{"compound": "Si3N4 on the polar faces of GaN", "system": "Ga atom (bonded to 3 N at 1.96 to 2.09 Å and 1 Ga at 2.65 Å; 1.8 Å from the defect's centre; 6.2 Å into the GaN from the interface at the Ga face (0001) of GaN) at an N vacancy (charge -1; 6.0 Å into the GaN from the interface at the N face (000-1) of GaN) in a stack", "method": "HSE", "remark": "one small model of the interface", "IAO atomic charge of gallium in the electronic ground state [e]": 0.56}
{"compound": "Al2SiO5/GaN(0001) interface", "system": "Ga atom (bonded to 1 O at 1.89 Å and 3 N at 1.93 to 1.95 Å; bonded to the added O; 0.9 Å into the GaN from the interface at the Ga face (0001) of GaN) at a Ga dangling bond (backed by three N) with added OH (charge 0; 0.2 Å into the amorphous Al2SiO5 from the interface at the Ga face (0001) of GaN) in a stack", "method": "HSE", "remark": "one small model of the interface", "IAO atomic charge of gallium in the electronic ground state [e]": 0.95}
{"compound": "SiO2/GaN(1-100) interface", "system": "Ga atom (bonded to 3 N at 1.91 to 1.95 Å; 1.9 Å from the defect's centre; 3.5 Å into the GaN from the interface) at an N vacancy (charge +1; 4.4 Å into the GaN from the interface) in a stack", "method": "HSE", "remark": "one small model of the interface", "IAO atomic charge of gallium in the electronic ground state [e]": 0.67}
{"compound": "amorphous InGaZnO4 with an amorphous HfO2 overlayer", "system": "Ga atom (bonded to 4 O at 1.82 to 1.88 Å; 2.7 Å from the defect's centre; 5.8 Å into the amorphous InGaZnO4 from the other interface) at an O vacancy (charge +2; 6.5 Å into the amorphous InGaZnO4 from the interface) in a stack", "method": "HSE", "remark": "one small model of the interface", "IAO atomic charge of gallium in the electronic ground state [e]": 1.13}